Computed values

| Compound | System | Method | Remark | ²⁷Al Fermi contact coupling A<sub>iso</sub> [MHz] | b(²⁷Al) = (A<sub>∥</sub> − A<sub>iso</sub>)/2 [MHz] |
|---|---|---|---|---|---|
| wurtzite AlN | nearest-neighbor C<sub>N</sub>–C<sub>N</sub> pair, charge +1, spin 1/2, about Cs symmetry, nucleus: Al with 3 N at 1.87 to 1.90 Å and 1 C at 2.04 Å, 2.04 Å from the atom with the most spin, mean of 2 alike | PBEsol on HSE06 geometries | this charge is never the stable one; the isotropic part lacks core polarization | 63.6 | 9.50 |